Calculated properties

Compound  Case  Method  Remark  Segregation energy of the defect from the NiAl lattice interior (negative = trapped at the boundary) [eV]
diffusion of the Ni self-interstitial along the metastable form of the coincidence interface of NiAl(110) with N-terminated wurtzite AlN(000-1)  8:11 coincidence cell, rotation angle 12.4°, AlN strained by 3.7% and -2.7%  DFT (r2SCAN)  this method missed its lab check; an idealized interface; the defect's lowest form includes an antisite, and might come apart; the clean interface may be only metastable  -3.72
diffusion of the Ni self-interstitial along the Σ9 (221)[1-10] symmetric tilt grain boundary in CsCl-type NiAl  -  DFT (PBEsol)  not checked against measurements  -3.89